Calculated properties

With DFT-r2SCAN, we obtain for wurtzite AlN carrying Be on the cation sublattice at 2.08% site occupancy and O on the anion sublattice at 2.08% site occupancy (zero stress, single Al47BeN47O SQS, monodomain state) (remark: not checked against measurements) a piezoelectric stress coefficient e33 of 1.47 C m⁻², a piezoelectric stress coefficient e31 of -0.55 C m⁻², a piezoelectric stress coefficient e15 of -0.28 C m⁻² and an effective piezoelectric stress coefficient e31,f of a clamped film of -0.95 C m⁻².
Calculations on gaseous VBr2 (name: vanadium dibromide) with ωB97X-D3(BJ) yield an ω_harm (mode 1 of 4, numbered by increasing wavenumber) of 34 cm-1, an ω_harm (mode 2 of 4, numbered by increasing wavenumber) of 35 cm-1, an ω_harm (mode 3 of 4, numbered by increasing wavenumber) of 209 cm-1 and an ω_harm (mode 4 of 4, numbered by increasing wavenumber) of 403 cm-1.
With DFT-r2SCAN, we obtain for a Ga atom (bonded to 4 O; 2.46 Å from the defect) at interstitial H (charge -1; as H on metal; nearest metals Zn at 1.5 Å, Ga at 2.5 Å, Ga at 2.7 Å, In at 2.9 Å and Ga at 3.0 Å) in amorphous InGaZnO4 quenched at 3 K/ps (remark: not checked against measurements; a learned potential made the glass; usually not the lowest form at this charge; includes a lasting rearrangement of the glass; without the cell's charged background, about 0.2 eV higher per unit of positive charge; with the core hole its sign may differ) an initial-state contribution to the Ga 1s binding energy shift from the average over Ga atoms in the defect-free film of 0.05 eV and a defect-induced initial-state shift in the Ga 1s binding energy of the same atom of 0.28 eV.
With r²SCAN+rVV10, we obtain for the band of the twist of CH2 bonded to two C (mixed with the rock of CH3 bonded to C; bend of CH bonded to two C and Ru; one mode per cell) at the reacting site after the step O-H* + Ru(EtCp)(dmpd) → O-Ru(EtCp)* + Hdmpd (dmpd = 2,4-dimethylpentadienyl) on OH-terminated α-cristobalite SiO2(101) with 4.9 single Si-OH groups per nm² (cell covering 1.6 square nanometres) (remark: such values missed their lab check in r2SCAN+rVV10; the product may have lower forms) a harmonic frequency of 1283 cm-1 and a harmonic band position after H → D exchange of 979 cm-1.